Calculated properties

[DFT (r2SCAN)] (110)-oriented La2Sb surface (space group Pnma, orthorhombic), film thickness 8.1 Å: N(E) within ~0.2 eV of EF = 0.926 states/eV per atom
[vdW-DF3-opt2] Pt3Au2, (0001) thin film, t_film ≈ 12 Å, surface ∥ parent {111}_cubic, outermost Pt → Pd: N(E) within ~0.2 eV of EF = 0.865 states/eV per atom
[vdW-DF-C09] GaSb, (100) thin film, about 14 Å thick, with phosphorus in place of the outermost antimony: N(E) within ~0.2 eV of EF = 0.400 states/eV per atom
[hybrid DFT (HSE06)] (100)-oriented Y2CuSe surface (space group Cmcm, orthorhombic), film thickness 11.6 Å: N(E) within ~0.2 eV of EF = 0.551 states/eV per atom
[DFT (PBEsol)] (100)-oriented MgSc2Pt2 surface (space group P4/mbm, tetragonal), film thickness 7.5 Å (remark: doubtful): N(E) within ~0.2 eV of EF = 0.808 states/eV per atom
[DFT (r2SCAN)] (110)-oriented TiAgCuAl surface (space group P4mm, tetragonal), film thickness 6.0 Å: N(E) within ~0.2 eV of EF = 0.836 states/eV per atom
[DFT (PBEsol)] PdIn4 (space group P4/nbm, tetragonal): N(E) within ~0.2 eV of EF = 0.388 states/eV per atom
[hybrid DFT (HSE06)] Ta5W4Zn, (101) film, about 13 Å thick ({510} on the underlying cubic axes), with Hf for the outermost Ta: N(E) within ~0.2 eV of EF = 0.558 states/eV per atom